Simulation summary

[r2SCAN] Na5Al3F14 in P4/mnc, no. 128: cell length a = 6.943 Å, unit-cell parameter c = 10.351 Å [experiment: a = 7, c = 10.39 Å (chiolite, powder, 298 K, X-ray diffraction)]
[optB86b-vdW] rutile NiF2 in P42/mnm (remark: in its own antiferromagnetic order): net magnetization = 0.00 μB per atom